Computed values

Compound; Space group; Functional; Result
Ca2BaF7; C2/m; r2SCAN shifted to the HSE06 gap; "direct absorption edge (α = 10 μm⁻¹) 1.48 eV; limiting efficiency of a 0.5-micrometre-thick solar cell based on the direct absorption spectrum 29.6 %"
Ti2Cr2O7; C2/m; r2SCAN+U; net spin moment 0.00 Bohr magnetons per atom
CoTiI6; C2/m; HSE06; "theoretical smallest direct band-gap energy Eg,dir 1.64 eV; theoretical Eg^SOC 1.46 eV"
Pd5Si3; C2/c; r2SCAN; "unscreened Drude plasma frequency ħω_p 3.74 eV; lowest of the three principal unscreened plasma energies 3.05 eV; lowest plasmon energy 17.83 eV; plasmonic quality factor −ε1/ε2 at 633 nm 0.16; solar absorptance αs (opaque) 42 %; luminous transmittance T_lum for a 10 nm thin film 28 %"
cupric fluoride (CuF2); Pbca; r2SCAN; "electron effective mass along the b axis 3.2 m0; electron effective mass me* along the c direction 27 m0; electron m* (∥ a) 44 m0"
Pd4NiLa2As3; P-4m2; r2SCAN; "magnitude of the Ni quadrupole coupling constant 9.07 MHz; highest ν_NQR(Ni) 4.53 MHz"
Ag2Cd3(P2O7)2; P-1; r2SCAN; formation energy -1.93 eV per atom
IrRu5Zr6; Immm; r2SCAN; formation energy -0.74 eV per atom
Ru3MgSc4; P4/mmm; r2SCAN; "plasma frequency ωp 5.12 eV; rms Fermi velocity ⟨v_F²⟩^(1/2) 5.27 ×10⁵ m/s; resistivity–mean free path product (ρλ) 10.6 ×10⁻¹⁶ Ω m²; ħω_p,min 4.81 eV; maximum plasma frequency 5.70 eV; ρλ along the most favorable axis 8.97 ×10⁻¹⁶ Ω m²"
PbTlSCl; P3m1; r2SCAN+rVV10; "density of states effective mass for electrons 0.68 m0; effective density of states at the conduction band edge at 300 K 1.4e+19 cm^-3; energy difference between the first and second conduction bands 1.75 eV; hole effective mass 0.47 m0; effective hole mass for density of states calculations 0.56 m0; Nv at 300 K 1.1e+19 cm^-3"
NdLi3Se3; R-3; r2SCAN; electron effective mass m* 1.10 m0
PdPb2LiO6; P21/c; r2SCAN; "Pb 6s projected DOS at the Fermi level (states/eV per Pb atom) 0.37; Pb 6p projected DOS at the Fermi level (states/eV per Pb atom) 0.040; Pd 4d projected DOS at the Fermi level (states/eV per Pd atom) 0.28; O 2p projected DOS at the Fermi level (states/eV per O atom) 0.26"